Computed values

Ac2FeAlO6 (No. 127) by r2SCAN+U -> mass of O2 liberated in step 1 per unit mass of starting material 3.8 %